Computed values

HSE run on Hf2Pt2SeS7, 2D sheet (remark: doubtful: it includes the strain energy of another functional's geometry) finished: mixing energy relative to isostructural HfPtSe4 and HfPtS4 sheets = -18.14 meV per atom